Computed values

compound  symmetry  case  functional  work function [eV]
Al<sub>3</sub>Pd<sub>2</sub>Sc<sub>3</sub>Si (10-10) surface  P-62m  12.2 Å slab  WC  3.1